Simulation summary

A hydrogen–oxygen defect pair (H(i)–O(i)) in c-silicon (q = -1, point group Cs) was studied in RPBE at r2SCAN's lattice, where its d(H–Si) at the defect (64-atom host supercell, 1 k-point) equals 1.655 Å and its smallest bond length r(O–Si) at the defect centre (64-site cell, one-point Brillouin-zone sampling) equals 1.623 Å.